Calculated properties

| Compound | Symmetry | System | Theory | Remark | Result |
|---|---|---|---|---|---|
| Be atom dissolved interstitially in amorphous Ru50Zr50 | - | geometry-optimized from the largest cavities, site average | r2SCAN meta-GGA | this method missed its lab check; a learned potential made the glass; some hops end in hardly any well; single hops understate the barrier to diffusion | min Em (single hop) 1.14 eV |
| bare wurtzite ZnO(10-10) | - | surface O atom (bonded to 3 Zn, and to Si of the adsorbate; 0.1 Å above the adsorbate-free surface's top heavy atom) beside the adsorbed product of the step SiH(NMe2)3 → SiH(NMe2)2* + NMe2*, coverage 0.75 per nm² | HSE06 ΔSCF on r2SCAN+rVV10 geometries | its lab check passed, but had no case like this; the product may have lower forms | binding energy Eb of the oxygen 1s level with respect to the vacuum level of the surface without adsorbates (calibrated to one measured line) 536.80 eV; O 1s core-level shift with respect to the substrate line 1.43 eV |
| Al(CH3CH(CH2)CH3)3 adsorbed on Al/Cu-terminated η2-CuAl(001) (axes b < c < a) | - | - | r2SCAN+rVV10//rev-vdW-DF2 | the same calculation in rev-vdW-DF2 missed its lab check; a pose with a barely broken bond is lower; some starts fell apart, so it may be short-lived | adsorption energy E_ads (negative = bound) -1.70 eV; formation energy E_f with respect to solid aluminum and gaseous CH4 and H2 7.07 eV |
| rhombohedral LaAlO3 | R-3c | vanadium replacing aluminum, spin state with total moment 1 μB for defect charge +1 and 2 μB for defect charge 0 | DD-r2SCAN + one-dimensional multiphonon theory with HSE06 coupling | the carrier changes its orbital on the way; from an extrapolated curve; other routes probably dominate; depends on where the coupling is taken; such values missed their lab check badly, and real capture can be far faster | σn(T = 300 K) for direct multiphonon capture of an electron at a defect of charge +1 3.1e-24 cm² |
| beta-Ga2O3 | C2/m | oxygen vacancy next to hafnium replacing gallium, Ga site with 6 O neighbours at a mean 2.00 Å and O site with 3 Ga neighbours at a mean 1.87 Å, magnetic moment 1 μ_B at q = +2 and 0 μ_B at q = +1, metastable configuration at q = +2 | HISS | one charge is never the lowest (negative U); the pair isn't bound at some charges; this method missed its lab check | (2+/+) level relative to the valence band maximum 2.20 eV; (2+/+) level's depth below the conduction band minimum 3.19 eV |
| sinoite (Si2N2O) | - | migration of the sulfur interstitial, path: the lowest for long-range travel along one line, charge 0 | HSE06 hybrid DFT | a rival form or path lies close; not checked against measurements | lowest principal component of the activation elastic dipole tensor, transition state minus the orientation average of the ground state (positive if the crystal expands) 2.3 eV; middle principal value of the elastic dipole difference between the transition state and the orientational average of the ground state, positive for expansion 4.6 eV; maximum eigenvalue of the elastic dipole difference P_saddle − ⟨Pgs⟩, with ⟨ ⟩ the average over orientations (positive = expansive) 25.1 eV |
| gas-phase conversion of BCl2F to BClF2 via protonolysis by HF with release of HCl | - | - | ωB97X-D3(BJ) | - | entropy of activation at 298 K and 1 bar (singlet pathway, from separated reactants) -138.2 J/(mol K); ZPE correction to the singlet barrier height measured from the isolated reactants -2.7 kJ mol⁻¹ |
| reaction Co(CH2CHCH2)(CO)3(g) + 1/4 chd(g) → Co(s) + 3/4 C6H6(g) + 3 CO(g) + 5/4 H2(g) | - | chd: 1,3-cyclohexadiene | r2SCAN+rVV10//rev-vdW-DF2 | this method missed its lab check, putting depositions too far uphill | ΔE_elec of reaction 2.39 eV; Gibbs free energy of reaction at 200 °C and 1 bar partial pressure of each gas -0.33 eV; Gibbs free energy of reaction at 300 °C and 1 bar partial pressure of each gas -0.81 eV; Gibbs free energy of reaction at 400 °C and 1 bar partial pressure of each gas -1.29 eV |
| c-Si | - | titanium in an interstitial position, charge 0, spin 1, about C3v symmetry, nucleus: Ti with 10 Si at 2.43 to 2.78 Å, part of the defect and with the most spin | PBEsol on HSE06 geometries | transition-metal guests' couplings missed their lab check; the ground state is unsure; much of the isotropic part may be the PAW potential's error; the orbital term is left out, and may be large | ⁴⁷Ti Fermi contact term a_iso 7.99 MHz |
| bare β-Si3N4(0001) | - | reaction ZrCl4 → ZrCl3* + Cl* (dissociative adsorption), computational cell spanning 1.50 nm^2 | r2SCAN+rVV10 | other bonds change too | change in outward dipole moment per cell from the initial surface to the transition state -0.15 e Å |
| SiH3-SiH3/HF2⁻ etch reaction (silicon cluster model, Si-Si bond breaking, aqueous) | - | microsolvated by 4 extra waters, 1 mol/L etchant, associative route, not the most favorable path found | LC-ωPBE-D3(BJ)/SMD//B3LYP-D4 | this method missed its lab check | ΔG‡(25 °C, largest rise from reactants or any earlier minimum) 108.4 kJ mol⁻¹ |
| 0.25 ML O(fcc)/Ir(111)-(2×2) | - | surface Ir atom (bonded to 9 Ir, and to N of the adsorbate; 1.2 Å below the adsorbate-free surface's top heavy atom) beside intact adsorbed MeNH2, adsorbed at a surface density of 0.98 × 10¹⁴ per cm² | PBEsol ΔSCF on r2SCAN+rVV10 geometries | its lab check passed, but had no case like this | Ir 4f7/2 binding energy (referenced to the Fermi level, calibrated to one measured line) 60.55 eV; Ir 4f7/2 core-level shift with respect to the substrate line -0.26 eV |
| gaseous CoCp(CO)(OH2) | - | name: aqua(carbonyl)(cyclopentadienyl)cobalt | binary-encounter-Bethe (BEB) theory on G0W0 levels//ωB97X-D3(BJ) | not checked against measurements; a ground state's spin is unsure | maximum total ionisation cross section by electron impact 22.3 Å²; energy of the electron-impact ionisation cross-section maximum 85 eV |
| the first transition state in the aqueous cleavage of the Si-C bond of SiF3-C6H5 (a cluster model of a low-k film, as made or after a plasma) by water | - | 3 further explicit waters, in pure water, associative path; at this point: Si-O forms | ωB97M-V/SMD//B3LYP-D4 | - | Wiberg bond order between the central Si and the leaving C 0.77; intrinsic atomic orbital (IAO) charge on the Si center 1.96 e; q_IAO(leaving C) -0.46 e; bond order (Wiberg) of the nascent Si–O bond 0.23 |
| adsorbate-free rutile-type GeO2(110) | - | ordered monolayer of the carboxylic acid C7H6O2 (R-COOH → RCOO* + H*, R = phenyl, H* on a surface anion), grafting density 4.2 molecules/nm², 3 per simulation cell | BEEF-vdW on rev-vdW-DF2 geometries | this kind of calculation missed its lab check; sensitive to the slab's thickness; such changes were mostly too negative | Φ_coated − Φ_uncoated (step in E_vac at zero band bending) -2.76 eV |
| monoclinic ZrO2 | P21/c | F on O's site next to Ti on Zr's site, charge 0, spin 1/2, on the O site with 3 Zr at a mean 2.09 Å, about C1 symmetry, nucleus: Ti with 6 O at 2.03 to 2.27 Å and 1 F at 2.14 Å, part of the defect and with the most spin | r2SCAN on HSE06 geometries | - | integrated spin magnetization in the atom's Voronoi volume 0.874 electrons |
| Rh | Fm-3m | solute Mn on the (111) surface, unreconstructed, with the B step (close-packed, with a triangular microfacet), on the vicinal (332) surface with terraces 12.3 Å wide, one Mn per 8.0 Å of step, with Mn in place of a step-edge Rh atom | DFT (PBEsol) | converged only to about 0.04 eV | work-function shift Δφ with respect to the clean surface 0.01 eV |
| clean TiN(100) | - | W atom (in C5O5W; bonded to 5 C, and to Ti of the surface) of the adsorbed product of the step W(CO)6 → W(CO)5* + CO*, adsorbed at a surface density of 0.86 × 10¹⁴ per cm² | r2SCAN+rVV10 | the program warned about the relaxation's electronic state; the product may have lower forms | d_min(W–C) 1.98 Å; maximum bond distance r_max(W–C) 2.03 Å; r(W_ads–Ti_surf) 3.21 Å; vertical distance above the highest heavy atom of the adsorbate-free surface 3.2 Å |
| gas-phase dissociative electron attachment e⁻ + Y(NEtMe)2(OH) → Y(NEtMe)(OH) + NEtMe⁻ | - | - | r2SCAN-D4//ωB97X-D3(BJ) | not checked against measurements | minimum energy thermochemically required for the reaction at 0 K 2.73 eV |
| surface reaction WCl5_ad → WCl4_ad + Cl_ad on Si-terminated WSi2(112) (tetragonal phase) in the presence of 7.2 coadsorbed H per nm² | - | periodic surface cell of 1.24 square nanometres | r2SCAN+rVV10//rev-vdW-DF2 | the same calculation in rev-vdW-DF2 missed its lab check on clean surfaces' barriers; the layer rearranges into a higher form than its reference, and a lower one may exist; the surface itself rearranges | barrier height from the adsorbed reactant to the transition state 0.74 eV |
| monoclinic HfO2 | P21/c | C on O's site next to interstitial Li, charge +1, on the O site with 4 Hf at 2.14 to 2.25 Å, atom: Hf with 6 O at 2.05 to 2.28 Å, 1 C at 2.13 Å and 1 Li at 2.81 Å, 2.1 Å from the defect | HSE06 ΔSCF on r2SCAN geometries | such values missed their lab check, which had only other elements; the frozen core may make Hf's shifts 10 to 20% too large | Hf 4f core-electron binding energy shift (ΔCEBE) relative to the pristine lattice -0.60 eV |
| fluorinated m-HfO2(-111) with 18.3 F/nm² | - | reaction Hf* + 4 F* + iPrOH(g) → Hf vacancy + HfF3(OiPr)(g) + HF(g) at a top Hf atom (originally bonded to 6 F; already out on the surface, 6.3 Å from its lattice site), rebuilt surface structure, A_cell = 1.31 nm² | HSE06-D3(BJ)//r2SCAN+rVV10 | r2SCAN+rVV10 missed its lab check on which materials etch; the surface has many rebuilt forms, and lower ones may exist; the surface is metastable, as it has a lower form | overall ΔE per removed atom 2.74 eV |
| perovskite SrHfO3 with 1 La for Sr and 1 Na for Sr in 8 formula units | - | lowest arrangement found, stress-free, space group Pm | HSE06 on r2SCAN+rVV10 geometries | not checked against measurements | computed energy gap 5.94 eV |
| Ti2AlC | P63/mmc | MAX phase, (0001)[2-1-10] shear, other stresses relaxed | r2SCAN meta-GGA | this method missed its lab check | theoretical strength in shear τth (first local maximum of the Cauchy stress) 11.3 GPa; normalized ideal shear strength τ_max/G 0.095 |